First-principles data

With G0W0 from r²SCAN (with r²SCAN's spin-orbit coupling added), we obtain for triclinic BaY2Si2O7F2 (P-1) a computed lowest direct G₀W₀ quasiparticle gap including SOC of 8.20 eV and a computed difference between the direct and fundamental band gaps (G0W0+SOC) of 0.00 eV. With G0W0 from r²SCAN (with r²SCAN's spin-orbit coupling added), we obtain for monoclinic ordered BeGeAs0.5P1.5 (C2) a computed lowest direct G₀W₀ quasiparticle gap including SOC of 1.98 eV and a computed difference between the direct and fundamental band gaps (G0W0+SOC) of 0.32 eV. With G0W0 from r²SCAN, we obtain for orthorhombic Li2AlF5 (Cmcm) a computed lowest direct G₀W₀ quasiparticle gap including SOC of 13.23 eV and a computed difference between the direct and fundamental band gaps (G0W0+SOC) of 0.00 eV. Calculations on monoclinic LiBaAlF6 (P21/c) with G0W0 from r²SCAN (with r²SCAN's spin-orbit coupling added) yield a computed lowest direct G₀W₀ quasiparticle gap including SOC of 12.45 eV and a computed difference between the direct and fundamental band gaps (G0W0+SOC) of 0.01 eV.